orthorhombic Pd2Ga in Pnma, crystal structure from r2SCAN, cell edges b, a, c in order of increasing length by LAK → ballistic conductance per area (across the (111) plane) 0.610 ×10¹⁵ S/m²
rock-salt SnP by LAK (remark: not checked against measurements) → ballistic conductance per area (across the (001) plane) 0.709 ×10¹⁵ S/m², ballistic conductance per area (across the (110) plane) 0.811 ×10¹⁵ S/m², ballistic conductance per area (across the (111) plane) 0.854 ×10¹⁵ S/m², ballistic conductance per area (mean over all planes) 0.799 ×10¹⁵ S/m²